Computed values

Task: estimate the hybrid DFT (HSE06) result for Sc3GeSe2 (space group Immm).
Answer: formation energy from the elements -1.58 eV/atom

Task: estimate the PET-MAD-S 1.6 (machine-learned potential) result for Ba4Mg4CuAg3 (space group I4mm, #107).
Answer: formation energy from the elements -0.18 eV/atom

Task: estimate the DFT-PBEsol result for Ga2SiSe (space group I-42d, #122).
Answer: formation energy from the elements -0.23 eV/atom

Task: estimate the MACE-MPA-0 (machine-learned potential) result for Ge4Sn (space group R3m, #160).
Answer: formation energy from the elements 0.04 eV/atom